{"compound": "single gas-phase pair of neutral Zn and Pd atoms", "system": "most stable electronic state found", "method": "scalar-relativistic r2SCAN", "highest occupied orbital energy (1.3 Å apart) [eV]": -3.94, "highest occupied orbital energy (1.4 Å apart) [eV]": -4.21, "highest occupied orbital energy (1.5 Å apart) [eV]": -4.54, "highest occupied orbital energy (1.6 Å apart) [eV]": -4.77, "highest occupied orbital energy (1.8 Å apart) [eV]": -4.93, "highest occupied orbital energy (2 Å apart) [eV]": -4.87}
{"compound": "O interstitial in amorphous In-Ga-Zn-O (In:Ga:Zn = 1:2:1)", "system": "site hosting a peroxo group at defect charge 0, one O neighboring Zn at 2.03 Å and In at 2.17 Å, its partner three In at 2.18, 2.25 and 2.52 Å, Fermi level at the bottom of the conduction band, with respect to 1/2 O2", "method": "r²SCAN", "remark": "a learned potential made the glass; not checked against measurements, and a related check on crystals missed; one site in one model", "formation energy (charge 0) [eV]": 0.56, "formation energy (charge -2) [eV]": -1.88}
{"compound": "polar dissociation of an isolated IrCl2Br molecule to IrCl2⁺ and Br⁻ by electron impact", "method": "PBE0-D3(BJ)//ωB97X-D3(BJ)", "remark": "not checked against measurements", "thermochemical threshold energy at 0 K [eV]": 8.64}
{"compound": "the gas-phase ligand exchange Rh(acac)3 + BH3 → RhH(acac)2 + BH2OC(CH3)(CHC(CH3)(O))", "system": "acac: acetylacetonate", "method": "r2SCAN-D4//ωB97X-D3(BJ)", "remark": "not checked against measurements", "transition-state enthalpy at 298 K (relative to the separated reactants, singlet path, step 2 of 2) [kJ/mol]": -12.9}